At the GGA-PBEsol level, monoclinic ZnSiO3 (zinc metasilicate) (C2/m) shows a me* of 0.33 m0.
According to LDA+U, tetragonal SiV2MoO10 (P-4) (remark: doubtful) has a me* of 1.97 m0.
At the GGA-PBE level, Cs3RbPd2Bi2As2 (Amm2) shows a me* of 0.25 m0.
According to r2SCAN+rVV10, a two-dimensional crystal of trigonal InGaS2 (P-3m1) (2 layers) has a me* of 0.22 m0.
At the GGA-PBEsol level, ZnCdGeSiO6 (R3) shows a me* of 0.25 m0.
According to r2SCAN+rVV10, monoclinic Mo2S3Se (P21/m) (remark: doubtful) has a me* of 0.62 m0.
According to PBE+D3(BJ), a two-dimensional crystal of trigonal Hf3ZrSe8 (P-3m1) (1 layer) has a me* of 0.30 m0.
At the GGA-PBEsol level, rhombohedral Na3LiTa4O12 (R32) (remark: doubtful) shows a me* of 0.51 m0.